Computed values

According to ωB97X-D3(BJ), gaseous ZrF4(C2H4) (name: (ethylene)tetrafluorozirconium) has a charge on the Zr atom from Hirshfeld population analysis (HPA) of 0.93 e, a Hirshfeld (stockholder) charge of each F atom of -0.27 e and a net Hirshfeld charge on the ethylene ligand of 0.15 e.

At the ωB97X-D3(BJ) level, gaseous ZrCl2(OEt)⁻ (singlet, anion of: dichloro(ethoxo)zirconium) shows a charge on the Zr atom from Hirshfeld population analysis (HPA) of 0.03 e, a Hirshfeld (stockholder) charge of each Cl atom of -0.35 e and a net Hirshfeld charge on the ethoxide ligand of -0.31 e.